formula	symmetry	system	functional	remark	result	experimental value
LiMg6AlO8	Fm-3m	-	DD-r2SCANH	-	calculated bandgap 9.1 eV	-
Zn₄CoFe₂GaSn₄N₁₂	C2	-	r2SCAN	-	mass per unit volume 6.23 g/cm³; decomposition energy ΔE_d (compound minus competing phases) 86 meV atom⁻¹; cohesion energy 3.93 eV/atom	-
La₄TiNb₄O₁₅	R3̄c	wavelength: 633, thickness: 10	r2SCAN	-	CIELAB b* 23; chroma C* 28; flat-surface absorptance averaged over the solar spectrum 61 %; luminous transmittance in daylight (10 nm film) 81 %; width of the energy window where the principal components of Re ε differ in sign 0.00 eV; difference in %R between polarizations (λ = 633 nm) 6 points	-
Y₆Al₂N	Fm3̄m	-	r2SCAN	-	bulk modulus 64 GPa	-
TaRe	Pm3̄m	-	r2SCAN	-	cell volume per atom 16 A^3/atom	-
Y₄RhAl₁₂	Im3̄m	-	r2SCAN	-	mass per unit volume 4.09 g/cm³; decomposition energy ΔE_d (compound minus competing phases) 22 meV atom⁻¹; cohesion energy 4.42 eV/atom; DOS(E_F) 0.27 per eV per atom	-
HfTa₃N₄	P6̄m2	-	r2SCAN	the magnetic order is undecided	magnetic moment 0.0 μ_B/atom	-
Sr₄CrTiV₂O₁₂	Cmmm	-	derived from Berry phases for the Born charges (r2SCAN+U)	-	largest principal component of the Born dynamical charge on vanadium 9.71 e	-
NbMo₂Al	Fm3̄m	-	r2SCAN	-	width of the energy window where the principal components of Re ε differ in sign 0.00 eV; chroma C* 3; CIELAB L* 77; red–green coordinate a* 2; CIELAB b* -1; minimum plasma frequency over polarization directions 5.40 eV	-
W₃MoC₃	P6₃mc	-	r2SCAN	-	mass per unit volume 14.35 g/cm³; decomposition energy ΔE_d (compound minus competing phases) 86 meV atom⁻¹; cohesion energy 7.55 eV/atom; DOS(E_F) 0.26 per eV per atom	-
sillenite-type bismuth silicon oxide	-	-	HSE06	-	calculated direct band gap 3.98 eV; mass per unit volume 9.02 g/cm³; decomposition energy ΔE_d (compound minus competing phases) 0 meV atom⁻¹	density 9.2 g/cm³ (sillenite)
Li2Mg3SnS6	C2/m	-	r2SCAN	-	formation enthalpy -1.3 eV/atom	-